formula	symmetry	case	theory	remark	result
ScTiNi2	P4/mmm	(110) surface, 8.5 Å film	GGA-PBEsol	-	surface energy 1.56 J/m²
Mg2PdSn2	I4_1/amd	(001) face, film thickness 14.7 Å	vdW-DF2	-	density of states within about 0.2 eV of the Fermi level 0.444 states/eV per atom
Mo2WAl	P4/mmm	-	HSE06	-	elastic constant C33 435.4 GPa; elastic constant C44 101.0 GPa; Poisson's ratio (Hill average) 0.322; longitudinal speed of sound in a polycrystal 5.932 km/s; transverse speed of sound in a polycrystal 3.043 km/s; elastic Debye temperature 408.6 K
VTe2	P-6m2	neutral Te vacancy (site 1 of 4), 36-site supercell, μ_Te at the Te-rich limit	r2SCAN+D3(BJ)	doubtful: it includes the strain energy of another functional's geometry	formation energy 0.51 eV
ZrTa2MoS8	Pmm2	neutral Mo on the Ta site (site 2 of 2), supercell size: 24 atoms	r2SCAN+rVV10	-	mean outward shift of the defect site's first shell of neighbours -0.028 Å; largest shift of a host atom 0.029 Å
MoN	P63/mmc	Au substituting for Mo (site 2 of 2), 1 in 16	r²SCAN	-	density of states within about 0.4 eV of the Fermi level 0.416 states/eV per atom
ordered In0.25Ga0.75Sb	P3m1	Al replacing In, site fraction 1/4	GGA-PBEsol	-	calculated gap between filled and empty levels 0.000 eV
Tl4ZnHgSn2S8	P2	-	HSE06	-	volume 28.5 Å³ per atom